Calculated properties

1. homogeneous gas reaction in which MoH(O)2Cl and AlH3 swap ligands to yield MoH2(O)2 and AlH2Cl: PW6B95-D3(BJ) on a saddle from the learned potential OrbMol-v2 (remark: not checked against measurements; DFT didn't confirm this saddle) TS electronic energy relative to the isolated reactants (singlet surface, step 2 of 2) -126.5 kJ mol⁻¹
2. the gas-phase ligand exchange VCl4 + AlI3 → VCl3I + AlClI2: ωB97M-V on a saddle from the learned potential OrbMol-v2 (remark: not checked against measurements; DFT didn't confirm this saddle) electronic energy of the doublet transition state relative to the separated reactants -44.3 kJ mol⁻¹
3. homogeneous gas reaction of IrH(CO)3 with N2O yielding IrH(O)(CO)3 and N2 by transfer of an oxygen atom: ωB97M-V on a saddle from the learned potential OrbMol-v2 (remark: not checked against measurements; DFT didn't confirm this saddle) electronic energy of the singlet transition state relative to the separated reactants 197.9 kJ mol⁻¹
4. the gas-phase silylation ReF6 + Si2H6 → Re(SiH3)F5 + SiH3F: ωB97M-V on a saddle from the learned potential OrbMol-v2 (remark: not checked against measurements; DFT didn't confirm this saddle; strong spin-orbit coupling is left out) electronic energy of the doublet transition state relative to the separated reactants 119.9 kJ mol⁻¹